Calculated properties

Task: estimate the r2SCAN result for cubic TiFeRhIn (F-43m).
Answer: partial DOS of Ti 3d states at EF per eV and Ti atom 0.45, partial DOS of Fe 3d states at EF per eV and Fe atom 1.33, partial DOS of Rh 4d states at EF per eV and Rh atom 0.35, partial DOS of In 5s states at EF per eV and In atom 0.018 and partial DOS of In 5p states at EF per eV and In atom 0.15

Task: estimate the r2SCAN result for Pt2Si3 (Pnma).
Answer: E_form -0.5 eV per atom

Task: estimate the GW (G0W0 from r²SCAN) result for rhombohedral RbHoSe2 (R-3m) (remark: 4f levels left out).
Answer: calculated band gap 3.5 eV

Q: What does r2SCAN give for orthorhombic LaCoAl4 (Cmcm)?
A: The calculated band gap is 0.0 eV.

Q: What does r2SCAN give for the 99Ru nuclear gamma resonance (NGR) spectrum of tetragonal V4Ru4Rh5 (I4/m)?
A: The δ(Ru) relative to metallic Ru is 0.03 mm/s, the Ru quadrupole coupling constant is -0.16 mm/s, the EFG Vzz (Ru) is -2.07 ×10²¹ V/m² and the EFG asymmetry parameter η at the Ru site is 0.94.

Task: estimate the r2SCAN result for the 151Eu Mössbauer spectrum of EuGaSn (P63/mmc).
Answer: mean isomer shift δ with respect to EuF3 -10.7 mm/s

Task: estimate the r2SCAN result for trigonal Sr3MgGe2O8 (P-3m1).
Answer: Pugh's ratio B/G 1.70, longitudinal wave speed cL 6.08 km/s, transverse elastic wave velocity vt 3.49 km/s, mean acoustic wave velocity 3.88 km/s, ΘD 484 K and glass limit of κ_lat 1.3 W/mK

Task: estimate the r²SCAN+rVV10 result for triclinic C16H14O4S2 (P-1).
Answer: splitting of the top two valence bands 0.07 eV

Task: estimate the r2SCAN result for hexagonal AgNb3Se6 (P6_3/mcm).
Answer: net spin moment 0.0 μ_B/atom

Q: What does r2SCAN give for monoclinic NbVRu2Sb2 (Pm)?
A: The me* (DOS) is 0.69 m_0, the effective conduction band density of states (300 K) is 1.4e+19 cm⁻³, the energy separation between the two lowest conduction bands is 0.03 eV, the mh* is 0.76 m_0, the m*_DOS,h is 1.2 m_0 and the effective density of states in the valence band at 300 K is 3.3e+19 cm⁻³.

Task: estimate the r2SCAN result for Y2TaPt9 (P4/mmm).
Answer: single-crystal elastic constant C11 304 GPa, single-crystal elastic constant C12 169 GPa, single-crystal elastic constant C13 163 GPa, single-crystal elastic constant C33 297 GPa, single-crystal elastic constant C44 109 GPa and single-crystal elastic constant C66 115 GPa

Q: What does r2SCAN give for orthorhombic La5Ni6Ga11 (Cmmm)?
A: The electron occupation of the 4s subshell per gallium atom is 1.1, the occupied Ga 4s band center relative to the Fermi level is -6.53 eV, the electron occupation of the 4p subshell per gallium atom is 2.1 and the occupied Ga 4p band center relative to the Fermi level is -3.04 eV.

Task: estimate the r²SCAN+rVV10 result for triclinic C12H18FeO6Sn (P-1).
Answer: electron occupation of the 3d subshell per iron atom 7.0, centroid of the occupied Fe 3d PDOS (E_VBM = 0) -2.01 eV, electron occupation of the 5s subshell per tin atom 1.2, centroid of the occupied Sn 5s PDOS (E_VBM = 0) -5.98 eV, electron occupation of the 5p subshell per tin atom 1.4 and centroid of the occupied Sn 5p PDOS (E_VBM = 0) -3.83 eV

Q: What does r²SCAN+U give for monoclinic Na3UI2Cl6 (C2/m)?
A: The me* (DOS) is 11 m_0, the effective conduction band density of states (300 K) is 8.6e+20 cm⁻³, the separation between the lowest conduction band and the next one of the same spin is 0.00 eV, the exchange splitting between the conduction band minima of the two spin channels is 0.51 eV, the mh* is 18 m_0 and the m*_DOS,h is 12 m_0.

Task: estimate the r2SCAN result for tetragonal Pt5GeSi (P4/mmm).
Answer: Bader volume averaged over Pt sites 17.6 Å³, Bader volume averaged over Ge sites 12.3 Å³ and Bader volume averaged over Si sites 7.1 Å³

Q: What does r2SCAN give for LaScS3 (Pnma)?
A: The b-axis hole effective mass is 0.43 m_0, the effective hole mass parallel to a is 0.44 m_0 and the mh* (∥ c) is 1.7 m_0.